Simulation summary

Formula & Space group & System & Functional & Remark & Result \\
\hline
Al6 Co1 Ru5 & P4/mmm & neutral V$_{Ru}$ (site 1 of 3), 24-atom cell, from the pure elements & DFT (LDA) & doubtful: it includes the strain energy of another functional's geometry & E$_f$ 1.39 eV \\
Cd3 Se3 Te1 Zn1(010) slab & Cm & 6.4 Å film & DFT-HSE06 & - & average nearest-neighbor distance 2.550 Å; z$_{max}$ − z$_{min}$ of the slab's atomic positions 4.916 Å; minimum interatomic distance 2.397 Å \\
Ta2NbMo8 & C2/m & (001) surface, 13.7 Å film & DFT-PBEsol & - & work function Φ 3.86 eV \\
S1 Se4 Te3 Zn8 & R3m & - & B1WC & doubtful: it includes the strain energy of another functional's geometry & ΔE$_{mix}$ vs. R3m Zn$_2$SeTe and R3m Zn$_2$SeS 12.65 meV per atom \\
As1 Mn1 Se1(001) slab & P2$_1$/c & 10.7 Å film & DFT (LDA) & - & density of states within about 0.2 eV of the Fermi energy 0.565 states/eV per atom; spin polarization near the Fermi level -32.73 %; largest atomic spin magnetic moment 2.434 Bohr magnetons \\
Bi2 Ca1 Cd1 N1 P1 Sr4 & P4mm & - & r²SCAN0 & doubtful: it includes the strain energy of another functional's geometry & ΔE$_{mix}$ vs. P4/mmm Sr$_4$CaCdN$_2$Bi$_2$ and P4/mmm Sr$_4$CaCdP$_2$Bi$_2$ 21.70 meV per atom \\
Pb3 Se3 Sn1 Te1 & Amm2 & neutral Te$_{Se}$ (next to 5 Pb and 1 Sn), 32-atom cell & DFT-PBEsol & doubtful: the k-points may have missed a band edge, or a crossing of bands & calculated widest DOS gap near the Fermi level E$_F$ 0.270 eV \\
Ba2 Ni1 Rh1(11-20) slab & R3m & 6.4 Å film & DFT-PBEsol & - & density of states within about 0.2 eV of the Fermi energy 1.059 states/eV per atom; spin polarization near the Fermi level -5.33 %; largest atomic spin magnetic moment 0.067 Bohr magnetons \\
Cl1 Cs5 F4 & C2/m & neutral H$_{i}$, 30-atom cell, from the pure elements & SevenNet-l3i5 (machine-learned potential) & doubtful: the cell's symmetry or starting geometry may have kept it from a lower structure & E$_f$ 0.69 eV \\
Bi1 O4 S8 Sb7 & I4mm & - & r²SCAN+D3(BJ) & - & volume 19.9 Å^3/atom \\
Ag2 Ba1 Ge2 & - & film, in (100) orientation,, about 9 Å thick, with Au for the outermost Ag & DFT-r2SCAN & - & calculated band gap E$_g$ 0.00 eV \\
Ge1 Mg4 O8 Si1 & Pmc2$_1$ & - & OFR2 & doubtful: it includes the strain energy of another functional's geometry & ΔE$_{mix}$ vs. Pnma Mg$_2$SiO$_4$ and Pnma Mg$_2$GeO$_4$ 3.066 meV per atom \\